Simulation summary

compound, case, theory, remark, result
bare W(110) slab, "reaction [C7H5O]* + Hf(NMe2)4 → NMe2* + [C7H5O]Hf(NMe2)3* (Hf(NMe2)4 = tetrakis(dimethylamido)hafnium) at a full inhibitor layer of benzaldehyde (bound by benzaldehyde → C7H5O* + ½ H2; 2.0 per nm²), slab cell with a surface area of 1.48 nm²", rev-vdW-DF2//r2SCAN+rVV10, not checked against measurements, reaction energy (from the separated reactants to the adsorbed products) -0.93 eV
BPSG oxide with atomic ratios B/Si = 3/14 and P/Si = 2/14 (simulation cell Si28B6P4O75), "reaction P-O + NH3 → P-NH2 + H-O of one molecule with one P-O bond, at a representative 1.56 Å P–O bond, attacked P coordinated by 4 O, leaving O by 1 P and 1 Si, P–O–Si angle 151°", rev-vdW-DF2 on r2SCAN+rVV10 geometries, the same calculation in r2SCAN+rVV10 missed its lab check on reaction energies; the glass is a bond-switching model, "reaction energy (from the free gas and the empty glass, negative if favourable) 0.08 eV"
a-Al2O3 with an OH site density of 7.2 sites/nm², "reaction O-H* + SiH3Cl → O-SiH2Cl* + H2, slab cell with a surface area of 1.11 nm²", rev-vdW-DF2//r2SCAN+rVV10, not checked against measurements; one patch of a glass that a learned potential made; other bonds change too; the slab has a lower form, reaction energy (from the separated reactants to the adsorbed products) -1.11 eV; reaction energy (from the separated reactants to the separated products) -1.08 eV; desorption energy of the gaseous product 0.03 eV
β-Si3N4(0001) surface terminated with 6.0 OH nm⁻² and 6.0 NH nm⁻², "reaction O-H* + Mo(NMe2)4 → O-Mo(NMe2)3* + HNMe2 (Mo(NMe2)4 = tetrakis(dimethylamido)molybdenum), slab cell with a surface area of 1.50 nm²", r2SCAN+rVV10, not checked against measurements; the slab has a lower form, reaction energy (from the separated reactants to the separated products) -0.97 eV
"amorphous Si36N22C28H54 (SiCN:H, [H] = 39 at.%)", "reaction Si-H + H2O → Si-OH + H2 of one molecule with one Si-H bond, H bound to 1 Si is displaced from Si with 1 H and 3 C ligands, at a single representative 1.49 Å bond", rev-vdW-DF2 on r2SCAN+rVV10 geometries, the same calculation in r2SCAN+rVV10 missed its lab check on reaction energies; the glass is a bond-switching model, "reaction energy (from the free gas and the empty glass, with the by-product removed to the gas, negative if favourable) -0.96 eV"
the reaction CH3CO* → CH3C* + O* on Ru/Si-terminated CsCl-type RuSi(110), -, RPBE//rev-vdW-DF2, not checked against measurements, reaction energy (each species adsorbed separately) 0.19 eV
Ta(CH3O)2(NH3)* → Ta(CH3OH)(CH3O)(NH2)* on the N-terminated ε-TaN(10-11) surface, -, optB88-vdW//rev-vdW-DF2, this method puts whole depositions too far uphill, reaction energy (each species adsorbed separately) 0.45 eV
HfAl2O5 in the amorphous state, "reaction Al-O + HF → Al-F + H-O of one molecule with one Al-O bond, one bond chosen for a low-lying TS, d(Al–O) = 1.8 Å, ∠Al–O–Al = 120° and 131° from this bond, 4 O on the attacked Al, 3 Al on the leaving O", PBE0-D3(BJ) on r2SCAN+rVV10 geometries, the same calculation in r2SCAN+rVV10 missed its lab check on reaction energies; a learned potential made the glass; other bonds change too; the search is unsure in glasses with a metal; the molecule falls apart with no barrier; includes a lasting rearrangement of the glass, "reaction energy (from the free gas and the empty glass, negative if favourable) -1.28 eV"
the reaction cyclo[CH2CH2CH2CH2CHCH]* → cyclo[CH2CH2CH2CHCHCH]* + H* on Si-terminated Mo3Si(110), -, rev-vdW-DF2, not checked against measurements, reaction energy (each species adsorbed separately) -0.10 eV
the reaction cyclo[C(C)CHCHCHCH]* → cyclo[C(C)CCHCHCH]* + H* on Rh(211), -, r2SCAN+rVV10//rev-vdW-DF2, not checked against measurements; the slab's lower magnetic state isn't used, reaction energy (each species adsorbed separately) 0.07 eV
*Al(C2H5)2Cl → *Al(C2H5)2 + *Cl on Al3Ta(110) (Al-terminated), -, rev-vdW-DF2, this method puts whole depositions too far uphill, reaction energy (each species adsorbed separately) 0.47 eV
N(CH3)2 loss from AlH(N(CH3)2)* to give AlH* + N(CH3)2* on molybdenum (110), -, r2SCAN+rVV10//rev-vdW-DF2, this method puts whole depositions too far uphill; a bond is so stretched that an adsorbate may be little more than its pieces, reaction energy (each species adsorbed separately) 0.01 eV
N(CH3)3(a) → CH3N(CH2)CH3(a) + H(a) on the Ni(111) facet, -, RPBE//rev-vdW-DF2, not checked against measurements, reaction energy (each species adsorbed separately) 0.26 eV
amorphous SiO2 with 4.1 OH per nm², "reaction O-H* + Ru(EtCp)2 → O-Ru(EtCp)* + EtCpH (Ru(EtCp)2 = bis(ethylcyclopentadienyl)ruthenium) at a full inhibitor layer of pivalic acid (bound by tBuCOOH + OH* → C5H9O2* + H2O; 2.8 per nm²), less one molecule per cell,, 1.45 nm² cell", r2SCAN+rVV10, not checked against measurements; one patch of a glass that a learned potential made; the separated products may be too high; the slab has a lower form, reaction energy (from the separated reactants to the separated products) 1.84 eV
surface decomposition of CH3CHCH3* to CH3CHCH2* + H* on the Si termination of TiSi2(111) in the C54 phase, -, optB88-vdW//rev-vdW-DF2, not checked against measurements, reaction energy (each species adsorbed separately) 0.41 eV
Zr(CH2)(CH3)* → Zr(CH3)* + CH2* step on the Si-terminated ZrSi2(021) slab (bulk axes ordered c < a < b), -, RPBE//rev-vdW-DF2, this method puts whole depositions too far uphill, reaction energy (each species adsorbed separately) 0.20 eV